Computed values

Task: estimate the PBEsol result for TaS₂ [Fmm2, no. 42].
Answer: average DOS within approximately ±0.2 eV of the Fermi level 0.771 states/eV per atom and average v_F 2.655 10⁵ m/s

Task: estimate the r2SCAN result for Na₂Ag₂GeSn [P6̄m2, no. 187].
Answer: average DOS within approximately ±0.2 eV of the Fermi level 0.387 states/eV per atom

Task: estimate the r2SCAN-L result for HgBe₂SeTe₂ [C222, no. 21].
Answer: average DOS within approximately ±0.2 eV of the Fermi level 0.018 states/eV per atom

Task: estimate the LDA result for Ge3Pb2C3 [P-6m2].
Answer: average DOS within approximately ±0.2 eV of the Fermi level 0.458 states/eV per atom

Q: What does r2SCAN+rVV10 give for Sc₂Mn₄SiGeC₂ [Amm2, no. 38]?
A: The average DOS within approximately ±0.2 eV of the Fermi level is 0.408 states/eV per atom, the spin polarization near E_F is -14.11 % and the highest spin magnetic moment among all atomic sites is 1.853 Bohr magnetons.

Q: What does rev-vdW-DF2 give for PtWS4 [C2/m]?
A: The average DOS within approximately ±0.2 eV of the Fermi level is 0.471 states/eV per atom.

Task: estimate the HSE06 result for Cd3PbS4 [Pm-3m].
Answer: average DOS within approximately ±0.2 eV of the Fermi level 0.075 states/eV per atom

Q: What does AM05 give for HfCoNiSi₂ [Cccm, no. 66] (+2.4% biaxial strain in the (001) plane, other dimensions held)?
A: The average DOS within approximately ±0.2 eV of the Fermi level is 0.635 states/eV per atom.

Task: estimate the PBEsol result for Rb₂Sc₂Bi₂Te [I4/mmm, no. 139] (on the lattice of Rb2Sc2Bi2Se).
Answer: average DOS within approximately ±0.2 eV of the Fermi level 0.239 states/eV per atom

Task: estimate the GAM result for Fe₅CoNi [Cm, no. 8] (-3% biaxial strain in the (100) plane).
Answer: average DOS within approximately ±0.2 eV of the Fermi level 0.792 states/eV per atom, spin polarization near E_F -66.77 %, highest spin magnetic moment among all atomic sites 2.886 Bohr magnetons, strain energy 18.65 meV per atom and mean in-plane stress σ_∥ (positive = tensile) -8.028 GPa

Q: What does vdW-DF-cx give for ordered AlP₀.₂As₀.₈ [R3̄m, no. 166] (+1.2% uniaxial strain along [0001])?
A: The average DOS within approximately ±0.2 eV of the Fermi level is 0.346 states/eV per atom.

Q: What does PBEsol give for K₂TaBr₆ [Fm3̄m, no. 225] (+2.4% uniaxial strain along [110], other dimensions held)?
A: The average DOS within approximately ±0.2 eV of the Fermi level is 0.889 states/eV per atom, the strain energy is 1.251 meV per atom and the tension-positive uniaxial stress is 0.527 GPa.

Q: What does r2SCAN+rVV10 give for LaCoPb₆ [P4/mmm, no. 123]?
A: The average DOS within approximately ±0.2 eV of the Fermi level is 0.735 states/eV per atom.

Task: estimate the rev-vdW-DF2 result for TiMo₂S₆ [P3̄1m, no. 162].
Answer: average DOS within approximately ±0.2 eV of the Fermi level 0.503 states/eV per atom

Q: What does r2SCAN give for CoPtAl2 [P21] (-0.75% uniaxial strain along [100])?
A: The average DOS within approximately ±0.2 eV of the Fermi level is 0.215 states/eV per atom, the spin polarization near E_F is -10.31 % and the highest spin magnetic moment among all atomic sites is 1.175 Bohr magnetons.

Q: What does PBEsol give for Ni₂CoSn [F4̄3m, no. 216]?
A: The average DOS within approximately ±0.2 eV of the Fermi level is 1.452 states/eV per atom, the average v_F is 1.900 10⁵ m/s, the spin polarization near E_F is -52.16 % and the highest spin magnetic moment among all atomic sites is 0.722 Bohr magnetons.

Task: estimate the SCAN+rVV10 result for LaNiAs₂ [P4/nmm, no. 129].
Answer: average DOS within approximately ±0.2 eV of the Fermi level 0.697 states/eV per atom

Q: What does r2SCAN+SOC give for Ti₇Sn [I4/mmm, no. 139]?
A: The average DOS within approximately ±0.2 eV of the Fermi level is 0.945 states/eV per atom, the highest spin magnetic moment among all atomic sites is 0.908 Bohr magnetons and the largest single-atom μ_orb (magnitude) is 0.010 Bohr magnetons.

Q: What does HSEsol give for V3Co2 [C2/c] (on the lattice of Mn3Co2)?
A: The average DOS within approximately ±0.2 eV of the Fermi level is 0.628 states/eV per atom.

Q: What does LDA give for TlAlPAs [I41md] (on the lattice of ScAlPAs)?
A: The average DOS within approximately ±0.2 eV of the Fermi level is 0.407 states/eV per atom.

Q: What does PBEsol give for W₄Mo₃ [R3̄m, no. 166]?
A: The average DOS within approximately ±0.2 eV of the Fermi level is 0.512 states/eV per atom.

Q: What does r2SCAN give for CuVAl [I4mm, no. 107]?
A: The average DOS within approximately ±0.2 eV of the Fermi level is 0.526 states/eV per atom and the average v_F is 3.465 10⁵ m/s.

Q: What does PBEsol give for VWZr₂C₄ [R3̄m, no. 166]?
A: The average DOS within approximately ±0.2 eV of the Fermi level is 0.380 states/eV per atom.

Task: estimate the r2SCAN result for Fe₂Pt₃Pd₂ [C2/m, no. 12] (on the lattice of Fe2Pt3Ni2).
Answer: average DOS within approximately ±0.2 eV of the Fermi level 0.762 states/eV per atom, spin polarization near E_F -36.25 % and highest spin magnetic moment among all atomic sites 3.228 Bohr magnetons